r²SCAN+rVV10 run on MgO(100)-supported Ir_6 cluster (bare support), most stable flat-lying geometry finished: closest Ir···Ir contact within the cluster = 2.33 Å, d_min to surface O = 2.04 Å, net Bader charge of the cluster = -0.71 e, cluster net spin magnetic moment from Hirshfeld analysis = 0.0 μB, adhesion energy of the cluster to the support, without cluster relaxation energy (positive = attractive) = 4.37 eV
r²SCAN+rVV10 run on Ir_5 cluster on low-cristobalite SiO2(101) with 4.9 single silanol groups per square nanometre, most stable three-dimensional or standing geometry (remark: may include a change of the surface itself) finished: closest Ir···Ir contact within the cluster = 2.38 Å, d_min to surface O = 2.22 Å, net Bader charge of the cluster = -0.06 e, cluster net spin magnetic moment from Hirshfeld analysis = 4.7 μB, adhesion energy of the cluster to the support, without cluster relaxation energy (positive = attractive) = 2.25 eV
r²SCAN+rVV10 run on Ir5 cluster on W(110), most stable three-dimensional or standing geometry finished: closest Ir···Ir contact within the cluster = 2.45 Å, d_min to surface W = 2.42 Å, net Bader charge of the cluster = -3.02 e, cluster net spin magnetic moment from Hirshfeld analysis = 0.0 μB, adhesion energy of the cluster to the support, without cluster relaxation energy (positive = attractive) = 22.56 eV
r²SCAN+rVV10 run on Ir2 cluster on Ru(0001), most stable three-dimensional or standing geometry finished: closest Ir···Ir contact within the cluster = 2.26 Å, d_min to surface Ru = 2.43 Å, net Bader charge of the cluster = -0.35 e, cluster net spin magnetic moment from Hirshfeld analysis = 1.6 μB, adhesion energy of the cluster to the support, without cluster relaxation energy (positive = attractive) = 5.75 eV
r²SCAN+rVV10 run on adsorbed iridium cluster of 2 atoms on single-layer MoSe2, most stable three-dimensional or standing geometry (remark: the program warned about an electronic state) finished: closest Ir···Ir contact within the cluster = 2.29 Å, d_min to surface Se = 2.41 Å, net Bader charge of the cluster = -0.08 e, cluster net spin magnetic moment from Hirshfeld analysis = 3.1 μB, adhesion energy of the cluster to the support, without cluster relaxation energy (positive = attractive) = 2.71 eV
r²SCAN+rVV10 run on adsorbed iridium cluster of 3 atoms on single-layer WS2, most stable flat-lying geometry finished: closest Ir···Ir contact within the cluster = 2.39 Å, d_min to surface S = 2.16 Å, net Bader charge of the cluster = 0.19 e, cluster net spin magnetic moment from Hirshfeld analysis = 0.9 μB, adhesion energy of the cluster to the support, without cluster relaxation energy (positive = attractive) = 3.56 eV
PBEsol run on a 4-atom Ir cluster on bare RuO2(110), lowest heaped or upright form (remark: the slab's magnetism may be an artefact) finished: closest Ir···Ir contact within the cluster = 2.33 Å, d_min to surface O = 1.91 Å, net Bader charge of the cluster = 1.22 e, cluster net spin magnetic moment from Hirshfeld analysis = 0.0 μB, adhesion energy of the cluster to the support, without cluster relaxation energy (positive = attractive) = 9.93 eV
r²SCAN+rVV10 run on a 3-atom Ir cluster on monolayer 1T-SnS2, lowest form found, including any reaction with the surface (remark: it reacts with the surface, and a lower structure may well be missing; the program warned about an electronic state) finished: closest Ir···Ir contact within the cluster = 2.80 Å, d_min to surface S = 2.20 Å, net Bader charge of the cluster = 0.15 e, cluster net spin magnetic moment from Hirshfeld analysis = 0.5 μB, adhesion energy of the cluster to the support, without cluster relaxation energy (positive = attractive) = 14.15 eV